Within DFT (r2SCAN), tetragonal OsReV6 (space group P4/mmm) is found to have a mean Bader charge on vanadium atoms of 0.70 e, a mean Bader charge on rhenium atoms of -1.96 e and a mean Bader charge on osmium atoms of -2.24 e.
monoclinic AmBi3S6 (space group P21/m) was studied in r2SCAN+rVV10, where its mean Bader charge on bismuth atoms equals 1.37 e, its mean Bader charge on americium atoms equals 1.78 e and its mean Bader charge on sulfur atoms equals -0.98 e.
La3CuO6 (space group Cmc21) was studied in DFT (r2SCAN), where its mean Bader charge on lanthanum atoms equals 2.14 e, its mean Bader charge on copper atoms equals 1.26 e and its mean Bader charge on oxygen atoms equals -1.28 e.
orthorhombic Sn6NiSr2 (space group Amm2) was studied in DFT (r2SCAN), where its mean Bader charge on strontium atoms equals 1.37 e, its mean Bader charge on nickel atoms equals -0.58 e and its mean Bader charge on tin atoms equals -0.36 e.
Within DFT (r2SCAN), NaOsO3 (space group R3) is found to have a mean Bader charge on sodium atoms of 0.90 e, a mean Bader charge on osmium atoms of 1.91 e and a mean Bader charge on oxygen atoms of -0.94 e.
Within r2SCAN+rVV10, monoclinic Ce2LaRb3Te6 (space group C2/m) is found to have a mean Bader charge on rubidium atoms of 0.78 e, a mean Bader charge on lanthanum atoms of 1.77 e, a mean Bader charge on cerium atoms of 1.73 e and a mean Bader charge on tellurium atoms of -1.26 e.
Within r2SCAN+rVV10, orthorhombic C5H2AgN5 (space group Pna21) is found to have a mean Bader charge on silver atoms of 0.65 e, a mean Bader charge on carbon atoms of 0.94 e, a mean Bader charge on nitrogen atoms of -1.26 e and a mean Bader charge on hydrogen atoms of 0.47 e.
tetragonal Mn3MoV4 (space group P4/mmm) was studied in DFT (r2SCAN), where its mean Bader charge on vanadium atoms equals 0.60 e, its mean Bader charge on molybdenum atoms equals -0.73 e and its mean Bader charge on manganese atoms equals -0.56 e.
Within r2SCAN+rVV10, orthorhombic HgRb2Se2 (space group Ibam) is found to have a mean Bader charge on rubidium atoms of 0.80 e, a mean Bader charge on mercury atoms of 0.31 e and a mean Bader charge on selenium atoms of -0.96 e.
Within DFT (r2SCAN), MnRhIrPt (space group Pmmm) is found to have a mean Bader charge on manganese atoms of 1.04 e, a mean Bader charge on rhodium atoms of -0.10 e, a mean Bader charge on iridium atoms of -0.40 e and a mean Bader charge on platinum atoms of -0.54 e.
orthorhombic GdCeS3 (space group Pnma) was studied in DFT (r2SCAN), where its mean Bader charge on cerium atoms equals 1.88 e, its mean Bader charge on gadolinium atoms equals 1.93 e and its mean Bader charge on sulfur atoms equals -1.27 e.
Within r2SCAN+rVV10, orthorhombic HfNaCsSe3 (space group Cmcm) is found to have a mean Bader charge on cesium atoms of 0.82 e, a mean Bader charge on sodium atoms of 0.85 e, a mean Bader charge on hafnium atoms of 2.04 e and a mean Bader charge on selenium atoms of -1.23 e.
tetragonal RhTcGdSi2 (space group I-4m2) was studied in DFT (r2SCAN), where its mean Bader charge on gadolinium atoms equals 1.66 e, its mean Bader charge on technetium atoms equals -0.72 e, its mean Bader charge on rhodium atoms equals -1.14 e and its mean Bader charge on silicon atoms equals 0.10 e.
Within DFT (r2SCAN), Mg2RuIr5B2 (space group P4/mbm) is found to have a mean Bader charge on magnesium atoms of 1.66 e, a mean Bader charge on ruthenium atoms of 0.22 e, a mean Bader charge on iridium atoms of -0.77 e and a mean Bader charge on boron atoms of 0.14 e.
rhombohedral ZnSnS3O12 (space group R3c) was studied in DFT (r2SCAN), where its mean Bader charge on zinc atoms equals 1.56 e, its mean Bader charge on tin atoms equals 2.79 e, its mean Bader charge on sulfur atoms equals 4.14 e and its mean Bader charge on oxygen atoms equals -1.40 e.
Within r2SCAN+rVV10, monoclinic TiPd2Te3 (space group P21/m) is found to have a mean Bader charge on palladium atoms of -0.35 e, a mean Bader charge on titanium atoms of 1.48 e and a mean Bader charge on tellurium atoms of -0.26 e.